Computed values

At the MS-PBEl level, CrO₂Sn (space group No. 166) shows a density of states within about 0.4 eV of the Fermi level of 0.119 states/eV per atom, a spin polarisation near the Fermi level of 0.33 % and a largest spin moment on one atom of 2.898 μB. At the r2SCAN level, O₃Sr₄ (space group No. 215) (remark: doubtful: two programs disagree under PBEsol) shows a mean distance to the nearest neighbour of 2.431 Å. At the r2SCAN+rVV10 level, Ru substituting for Fe in FeNi5P (space group P4/mmm) (1 in 4) (remark: doubtful: it includes the strain energy of another functional's geometry) shows a substitution energy of 1.2 eV. According to r2SCAN, the point defect Zr_Co in hcp Co (1/36 substitution) has a substitution energy of 0.7 eV.